{"formula": "decomposition of surface-bound CH3NC(CH3)NC to surface-bound CH2NC(CH3)NC and hydrogen adatom on Co(0001)", "xc": "rev-vdW-DF2", "remark": "not checked against measurements", "reaction energy E_rxn, non-interacting separate adsorbates [eV]": 0.01}
{"formula": "SiH2I2(ads) → SiHI2(ads) + H(ads) on Si-terminated PtSi(011), axes b < a < c, at an F precoverage of 5.1 nm⁻²", "case": "1.58 nm² cell", "xc": "rev-vdW-DF2", "remark": "not checked against measurements; it may split as it lands", "reaction energy E_rxn, non-interacting separate adsorbates [eV]": -0.06}